{"compound": "Bi2TeS2", "space_group": "R3m", "method": "HSE06", "calculated E_gap [eV]": 1.15}
{"compound": "Zr5Ti7O24", "space_group": "Pc, monoclinic", "method": "DD-r2SCANH with spin-orbit coupling", "calculated E_gap [eV]": 5.17}
{"compound": "MnGeO4", "space_group": "Pnma, orthorhombic", "method": "HSE06", "calculated E_gap [eV]": 3.34}
{"compound": "Li2Hg3Cd6SnTe4Se8", "space_group": "P-4, tetragonal", "method": "DD-RSH-CAM with spin-orbit coupling", "calculated E_gap [eV]": 1.35}
{"compound": "Sr2InRuO6", "space_group": "P2_1/c, monoclinic", "method": "HSE06", "calculated E_gap [eV]": 2.63}
{"compound": "Ca3MgCdO5", "space_group": "Cm, monoclinic", "system": "start: r²SCAN", "method": "GW (G0W0@r2SCAN)", "calculated E_gap [eV]": 4.64}
{"compound": "YZrGa4", "space_group": "I-4m2, tetragonal", "method": "r²SCAN", "calculated E_gap [eV]": 0.00}
{"compound": "CeIn4Al3(BO3)8", "space_group": "R-3, rhombohedral", "method": "HSE06", "calculated E_gap [eV]": 2.92}
{"compound": "ThPtSn", "space_group": "F-43m", "method": "HSE06", "calculated E_gap [eV]": 1.08}
{"compound": "AgInTeS", "space_group": "I2_12_12_1, orthorhombic", "method": "r2SCAN+rVV10", "calculated E_gap [eV]": 0.72}
{"compound": "MgCdTe2", "space_group": "Pna21", "method": "HSE06", "calculated E_gap [eV]": 2.49}
{"compound": "BaSr3Hf2O7S", "space_group": "Cmmm, orthorhombic", "method": "r²SCAN", "calculated E_gap [eV]": 3.67}
{"compound": "W6OBr3Cl7", "space_group": "R32, rhombohedral", "method": "HSE06", "calculated E_gap [eV]": 3.63}
{"compound": "MgCd3Te4", "space_group": "I-42m", "method": "HSEsol", "calculated E_gap [eV]": 1.94}
{"compound": "CsNb2Ge2As2", "space_group": "I4/mmm, tetragonal", "method": "r2SCAN+rVV10", "calculated E_gap [eV]": 0.00}
{"compound": "2H-MoTe2", "space_group": "P63/mmc", "experiment": "band gap = 1.0 eV (indirect, bulk)", "method": "G0W0 with spin-orbit coupling", "calculated E_gap [eV]": 1.07}
{"compound": "Lu2Se3", "space_group": "R-3c", "method": "r2SCANh", "calculated E_gap [eV]": 2.96}
{"compound": "theta-Al2O3", "experiment": "band gap = 7.4 eV (θ)", "method": "r²SCAN", "calculated E_gap [eV]": 5.58}
{"compound": "Pb21CoV6O28(PO4)7", "space_group": "R3, rhombohedral", "method": "r2SCAN+rVV10", "calculated E_gap [eV]": 1.44}
{"compound": "AgC12As4N12F31", "space_group": "P1, triclinic", "method": "HSE06+D3", "calculated E_gap [eV]": 3.15}
{"compound": "CaTi2O5", "space_group": "Pnma, orthorhombic", "method": "HSE06", "calculated E_gap [eV]": 4.48}
{"compound": "Zn15PbGe8Si8As32", "space_group": "P-4, tetragonal", "system": "spin polarization neglected", "method": "r2SCANh", "calculated E_gap [eV]": 0.34}
{"compound": "Sn5O6", "space_group": "Cc", "method": "HSE06", "calculated E_gap [eV]": 2.60}
{"compound": "Ga4AlN5", "space_group": "I-4m2", "experiment": "Al0.2Ga0.8N (alloy, P63mc): optical gap = 3.88 eV (film, 298 K, n-type, on sapphire, transmission cut-off near 320 nm, optical transmission)", "method": "HSE06", "calculated E_gap [eV]": 3.45}